With rev-vdW-DF2 on r2SCAN+rVV10 geometries, we obtain for one Cl2 molecule in Si<sub>42</sub>C<sub>10</sub>O<sub>64</sub> model of amorphous silicon oxycarbide containing 9 at.% carbon and no hydrogen (at one cell's bottleneck, in a ring of 7 Si and 7 O atoms, centred 2.24 Å from the nearest atom of the undisturbed glass, closest contact Cl to O 2.63 Å) (remark: not checked against measurements; the glass is a bond-switching model; for the intact gas, which may also react with the glass) a bottleneck energy of the easiest permeation path through the glass, relative to the permeant in vacuum of 1.88 eV and a diffusion energy barrier ΔE<sub>diff</sub> (top of the easiest pathway through the glass, with the lowest-energy site as zero) of 2.50 eV.
Calculations on one H2 molecule in FSG dielectric (SiOF) with [F] = 7 at.% (Si<sub>36</sub>F<sub>8</sub>O<sub>68</sub>) (at one cell's bottleneck, in a ring of 8 Si and 8 O atoms, centred 2.4 Å from the nearest atom of the undisturbed glass, closest contact H to O 2.51 Å) with PBE0-D3(BJ) on r2SCAN+rVV10 geometries (remark: not checked against measurements; the glass is a bond-switching model) yield a bottleneck energy of the easiest permeation path through the glass, relative to the permeant in vacuum of 0.10 eV and a diffusion energy barrier ΔE<sub>diff</sub> (top of the easiest pathway through the glass, with the lowest-energy site as zero) of 0.23 eV.
Calculations on one NH3 molecule in densified a-SiO<sub>2</sub> (at one cell's bottleneck, in a ring of 6 Si and 6 O atoms, centred 2.05 Å from the nearest atom of the undisturbed glass, closest contact H to O 1.70 Å) with r2SCAN+rVV10 (remark: not checked against measurements; the glass is a bond-switching model; a lower path may be missing) yield a bottleneck energy of the easiest permeation path through the glass, relative to the permeant in vacuum of 1.73 eV, a diffusion energy barrier ΔE<sub>diff</sub> (top of the easiest pathway through the glass, with the lowest-energy site as zero) of 2.36 eV and a zero-point energy correction to the permeation barrier of 0.20 eV.
Calculations on one N2 molecule in phosphosilicate glass with one P to eight Si (modelled as Si32P4O74) (at one cell's bottleneck, in a ring of 11 Si, 1 P and 12 O atoms, centred 2.09 Å from the nearest atom of the undisturbed glass, closest contact N to O 2.52 Å) with r2SCAN on r2SCAN+rVV10 geometries (remark: not checked against measurements; the glass is a bond-switching model) yield a bottleneck energy of the easiest permeation path through the glass, relative to the permeant in vacuum of 1.06 eV and a diffusion energy barrier ΔE<sub>diff</sub> (top of the easiest pathway through the glass, with the lowest-energy site as zero) of 1.13 eV.
With rev-vdW-DF2 on r2SCAN+rVV10 geometries, we obtain for one H2O molecule in a-SiO<sub>2</sub> with OH:Si = 1:6 (Si<sub>36</sub>O<sub>75</sub>H<sub>6</sub> cell) (at one cell's bottleneck, centred 2.34 Å from the nearest atom of the undisturbed glass, closest contact H to O 2.34 Å) (remark: not checked against measurements; the glass is a bond-switching model; a lower path may be missing) a bottleneck energy of the easiest permeation path through the glass, relative to the permeant in vacuum of -0.12 eV and a diffusion energy barrier ΔE<sub>diff</sub> (top of the easiest pathway through the glass, with the lowest-energy site as zero) of 0.61 eV.
With rev-vdW-DF2 on r2SCAN+rVV10 geometries, we obtain for one He atom in Al<sub>2</sub>SiO<sub>5</sub> in non-crystalline form (at one cell's bottleneck, in a ring of 3 Al, 2 Si and 5 O atoms, centred 1.78 Å from the nearest atom of the undisturbed glass, closest contact He to O 2.06 Å) (remark: not checked against measurements; a learned potential made the glass) a bottleneck energy of the easiest permeation path through the glass, relative to the permeant in vacuum of 1.16 eV.
With PBE0-D3(BJ) on r2SCAN+rVV10 geometries, we obtain for one triplet O2 molecule in amorphous Si4O5N2 (at one cell's bottleneck, in a ring of 6 Si, 3 N and 3 O atoms, centred 1.85 Å from the nearest atom of the undisturbed glass, closest contact O to O 2.47 Å) (remark: not checked against measurements; a learned potential made the glass; the search can miss sites where the gas takes an electron or reacts) a bottleneck energy of the easiest permeation path through the glass, relative to the permeant in vacuum of 1.14 eV and a diffusion energy barrier ΔE<sub>diff</sub> (top of the easiest pathway through the glass, with the lowest-energy site as zero) of 1.37 eV.
With r2SCAN on r2SCAN+rVV10 geometries, we obtain for one N2 molecule in amorphous SiN:H containing 20 at.% hydrogen (modeled as Si<sub>44</sub>N<sub>62</sub>H<sub>26</sub>) (at one cell's bottleneck, in a ring of 6 Si and 6 N atoms, centred 1.07 Å from the nearest atom of the undisturbed glass, closest contact N to H 2.14 Å) (remark: not checked against measurements; the glass is a bond-switching model; for the intact gas, which may also react with the glass) a bottleneck energy of the easiest permeation path through the glass, relative to the permeant in vacuum of 3.94 eV and a diffusion energy barrier ΔE<sub>diff</sub> (top of the easiest pathway through the glass, with the lowest-energy site as zero) of 4.06 eV.
Calculations on one HCl molecule in hydrogenated amorphous silicon carbide (SiC:H) with 42% H (modelled as Si40C44H60) (at one cell's bottleneck, centred 1.55 Å from the nearest atom of the undisturbed glass, closest contact H to H 1.39 Å) with rev-vdW-DF2 on r2SCAN+rVV10 geometries (remark: not checked against measurements; the glass is a bond-switching model; for the intact gas, which may also react with the glass) yield a bottleneck energy of the easiest permeation path through the glass, relative to the permeant in vacuum of 1.43 eV and a diffusion energy barrier ΔE<sub>diff</sub> (top of the easiest pathway through the glass, with the lowest-energy site as zero) of 1.51 eV.
With r2SCAN+rVV10, we obtain for one CO2 molecule in H-containing amorphous SiOCN (11 at.% H, simulated as Si<sub>40</sub>O<sub>40</sub>N<sub>18</sub>C<sub>10</sub>H<sub>14</sub>) (at one cell's bottleneck, in a ring of 8 Si, 1 C, 2 N and 5 O atoms, centred 2.17 Å from the nearest atom of the undisturbed glass, closest contact C to H 2.35 Å) (remark: not checked against measurements; the glass is a bond-switching model; for the intact gas, which may also react with the glass) a bottleneck energy of the easiest permeation path through the glass, relative to the permeant in vacuum of -0.05 eV, a diffusion energy barrier ΔE<sub>diff</sub> (top of the easiest pathway through the glass, with the lowest-energy site as zero) of 0.45 eV and a zero-point energy correction to the permeation barrier of 0.04 eV.
Calculations on one He atom in Al<sub>3</sub>O<sub>3</sub>N in non-crystalline form (at one cell's bottleneck, in a ring of 5 Al, 1 N and 4 O atoms, centred 0.96 Å from the nearest atom of the undisturbed glass, closest contact He to Al 2.10 Å) with r2SCAN on r2SCAN+rVV10 geometries (remark: not checked against measurements; a learned potential made the glass; bonds of the glass change) yield a bottleneck energy of the easiest permeation path through the glass, relative to the permeant in vacuum of 1.51 eV and a diffusion energy barrier ΔE<sub>diff</sub> (top of the easiest pathway through the glass, with the lowest-energy site as zero) of 0.98 eV.
Calculations on one He atom in p-OSG (SiCOH) with 2 CH3 per 3 Si (cell composition Si<sub>27</sub>C<sub>18</sub>O<sub>45</sub>H<sub>54</sub>) (at one cell's bottleneck, centred 3.19 Å from the nearest atom of the undisturbed glass, closest contact He to H 3.22 Å) with r2SCAN on r2SCAN+rVV10 geometries (remark: not checked against measurements; the glass is a bond-switching model) yield a bottleneck energy of the easiest permeation path through the glass, relative to the permeant in vacuum of 0.00 eV and a diffusion energy barrier ΔE<sub>diff</sub> (top of the easiest pathway through the glass, with the lowest-energy site as zero) of 0.00 eV.
Calculations on one HF molecule in a-C:H with 36 at.% H (modeled as C<sub>96</sub>H<sub>54</sub>) (at one cell's bottleneck, in a ring of 21 C atoms, centred 1.37 Å from the nearest atom of the undisturbed glass, closest contact H to H 1.56 Å) with r2SCAN on r2SCAN+rVV10 geometries (remark: not checked against measurements; the glass is a bond-switching model) yield a bottleneck energy of the easiest permeation path through the glass, relative to the permeant in vacuum of 0.68 eV and a diffusion energy barrier ΔE<sub>diff</sub> (top of the easiest pathway through the glass, with the lowest-energy site as zero) of 1.15 eV.
With PBE0-D3(BJ) on r2SCAN+rVV10 geometries, we obtain for one Kr atom in OSG network (SiCOH) of composition Si<sub>32</sub>C<sub>16</sub>O<sub>48</sub>H<sub>32</sub> whose bridging units are 25% CH<sub>2</sub> (at one cell's bottleneck, in a ring of 10 Si, 3 C and 7 O atoms, centred 1.6 Å from the nearest atom of the undisturbed glass, closest contact Kr to H 2.42 Å) (remark: not checked against measurements; the glass is a bond-switching model) a bottleneck energy of the easiest permeation path through the glass, relative to the permeant in vacuum of 1.41 eV and a diffusion energy barrier ΔE<sub>diff</sub> (top of the easiest pathway through the glass, with the lowest-energy site as zero) of 1.73 eV.
Calculations on one N2 molecule in amorphous Si2N2O (at one cell's bottleneck, in a ring of 6 Si, 5 N and 1 O atoms, centred 1.83 Å from the nearest atom of the undisturbed glass, closest contact N to N 2.33 Å) with r2SCAN+rVV10 (remark: not checked against measurements; a learned potential made the glass; for the intact gas, which may also react with the glass) yield a bottleneck energy of the easiest permeation path through the glass, relative to the permeant in vacuum of 3.87 eV, a diffusion energy barrier ΔE<sub>diff</sub> (top of the easiest pathway through the glass, with the lowest-energy site as zero) of 3.12 eV and a zero-point energy correction to the permeation barrier of 0.07 eV.
With r2SCAN on r2SCAN+rVV10 geometries, we obtain for one Ar atom in amorphous Nb2O5 (at one cell's bottleneck, in a ring of 7 Nb and 7 O atoms, centred 1.86 Å from the nearest atom of the undisturbed glass, closest contact Ar to O 2.46 Å) (remark: not checked against measurements; a learned potential made the glass; bonds of the glass change) a bottleneck energy of the easiest permeation path through the glass, relative to the permeant in vacuum of 2.58 eV and a diffusion energy barrier ΔE<sub>diff</sub> (top of the easiest pathway through the glass, with the lowest-energy site as zero) of 2.51 eV.
Calculations on one Ar atom in amorphous Si<sub>30</sub>B<sub>8</sub>O<sub>72</sub> (borosilicate glass, 4 B : 15 Si) (at one cell's bottleneck, in a ring of 7 Si, 3 B and 10 O atoms, centred 2.34 Å from the nearest atom of the undisturbed glass, closest contact Ar to B 2.71 Å) with r2SCAN+rVV10 (remark: not checked against measurements; the glass is a bond-switching model) yield a bottleneck energy of the easiest permeation path through the glass, relative to the permeant in vacuum of 0.43 eV, a diffusion energy barrier ΔE<sub>diff</sub> (top of the easiest pathway through the glass, with the lowest-energy site as zero) of 0.72 eV and a zero-point energy correction to the permeation barrier of 0.02 eV.
Calculations on one He atom in amorphous Ta2O5 with r2SCAN on r2SCAN+rVV10 geometries (remark: not checked against measurements; a learned potential made the glass; in some cells the barrier is only a lower bound for its path) yield a median permeation barrier over 5 cells (highest point on the lowest-barrier path through the glass, relative to the free gas) of 0.87 eV and a migration barrier from the lowest-energy site to the highest saddle point on the most favorable path through the glass, median across 5 simulation cells of 0.82 eV.
Calculations on one triplet O2 molecule in hydrogenated amorphous silicon carbonitride (SiCN:H) with 21% H (modelled as Si46N32C26H28) (at one cell's bottleneck, in a ring of 11 Si, 7 C and 4 N atoms, centred 1.83 Å from the nearest atom of the undisturbed glass, closest contact O to H 1.95 Å) with PBE0-D3(BJ) on r2SCAN+rVV10 geometries (remark: not checked against measurements; the glass is a bond-switching model; the search can miss sites where the gas takes an electron or reacts; for the intact gas, which may also react with the glass) yield a bottleneck energy of the easiest permeation path through the glass, relative to the permeant in vacuum of 0.42 eV and a diffusion energy barrier ΔE<sub>diff</sub> (top of the easiest pathway through the glass, with the lowest-energy site as zero) of 0.61 eV.
Calculations on one CH4 molecule in hydrogenated amorphous SiCN with 39 atomic percent hydrogen (simulated as Si<sub>36</sub>N<sub>22</sub>C<sub>28</sub>H<sub>54</sub>) (at one cell's bottleneck, centred 2.11 Å from the nearest atom of the undisturbed glass, closest contact H to H 1.95 Å) with PBE0-D3(BJ) on r2SCAN+rVV10 geometries (remark: not checked against measurements; the glass is a bond-switching model) yield a bottleneck energy of the easiest permeation path through the glass, relative to the permeant in vacuum of 0.19 eV and a diffusion energy barrier ΔE<sub>diff</sub> (top of the easiest pathway through the glass, with the lowest-energy site as zero) of 0.53 eV.
With r2SCAN+rVV10, we obtain for one Kr atom in organosilicate glass (SiCOH) with one methyl group to three Si (modelled as Si30C10O55H30) (remark: not checked against measurements; the glass is a bond-switching model) a median permeation barrier over 5 cells (highest point on the lowest-barrier path through the glass, relative to the free gas) of 0.63 eV, a permeation activation energy E<sub>P</sub> including zero-point energy (highest point of the easiest path across the glass, gas-phase reference, 5-cell median) of 0.65 eV, a migration barrier from the lowest-energy site to the highest saddle point on the most favorable path through the glass, median across 5 simulation cells of 0.94 eV and a ZPE-corrected E<sub>a</sub> for diffusion (energy maximum on the lowest-barrier route through the amorphous solid, relative to the deepest site, median of 5 cells) of 0.95 eV.
With rev-vdW-DF2 on r2SCAN+rVV10 geometries, we obtain for one H2 molecule in sp²-bonded a-BN (at one cell's bottleneck, in a ring of 9 B and 9 N atoms, centred 2.15 Å from the nearest atom of the undisturbed glass, closest contact H to N 1.96 Å) (remark: not checked against measurements; the glass is a bond-switching model; for the intact gas, which may also react with the glass) a bottleneck energy of the easiest permeation path through the glass, relative to the permeant in vacuum of 0.46 eV and a diffusion energy barrier ΔE<sub>diff</sub> (top of the easiest pathway through the glass, with the lowest-energy site as zero) of 0.61 eV.
Calculations on one Kr atom in H-containing amorphous SiBCN (8 at.% H, simulated as Si<sub>28</sub>B<sub>24</sub>N<sub>54</sub>C<sub>8</sub>H<sub>10</sub>) (at one cell's bottleneck, in a ring of 8 Si, 3 B and 11 N atoms, centred 1.94 Å from the nearest atom of the undisturbed glass, closest contact Kr to H 2.37 Å) with r2SCAN on r2SCAN+rVV10 geometries (remark: not checked against measurements; the glass is a bond-switching model) yield a bottleneck energy of the easiest permeation path through the glass, relative to the permeant in vacuum of 2.51 eV.
Calculations on one Ar atom in GeS<sub>2</sub> in non-crystalline form (at one cell's bottleneck, in a ring of 9 Ge and 9 S atoms, centred 2.43 Å from the nearest atom of the undisturbed glass, closest contact Ar to S 3.12 Å) with r2SCAN on r2SCAN+rVV10 geometries (remark: not checked against measurements; a learned potential made the glass; the top is approximate, as no saddle converged) yield a bottleneck energy of the easiest permeation path through the glass, relative to the permeant in vacuum of 0.54 eV and a diffusion energy barrier ΔE<sub>diff</sub> (top of the easiest pathway through the glass, with the lowest-energy site as zero) of 0.63 eV.